First-principles data

compound; symmetry; case; theory; remark; result
gallium monoarsenide; F-43m, no. 216; ordered substitutional alloy with S occupying 1/8 of the As sites, charge-neutral Ga8As7S cell with F-43m symmetry, under [111] uniaxial tensile stress, remaining stresses zero; RPBE; -; "tensile stress (true) at 10.9% extension 6.45 GPa; tensile stress (true) at 12.5% extension 6.30 GPa"
the gas-phase dissociative ionization e⁻ + SbHMe → SbMe⁺ + H + 2 e⁻; -; -; B2GP-PLYP-D3(BJ)//ωB97X-D3(BJ); not checked against measurements; thermodynamic threshold energy at 0 K 10.44 eV